At the vdW-DF-cx+SOC level, Fe6SnGe (P4/mmm) (on the lattice of Fe6AlGe) shows a density of states within about 0.2 eV of the Fermi level of 0.835 states/eV per atom, a largest spin moment on one atom of 2.151 μB and a largest orbital moment on one atom, in size of 0.074 μB.
At the vdW-DF-cx level, CoCu5 (Cmmm) (remark: doubtful: it includes the strain energy of another functional's geometry) shows a formation energy of 0.12 eV/atom.
At the MACE-MPA-0 (machine-learned potential) level, monoclinic NaAuSnSe$_2$ (P2/c, monoclinic) shows a bulk modulus of 17 GPa.
According to vdW-DF3-opt2, orthorhombic LaYMn$_2$Ru$_2$P$_4$ (C222, orthorhombic) has a density of states within about 0.2 eV of the Fermi level of 0.560 states/eV per atom.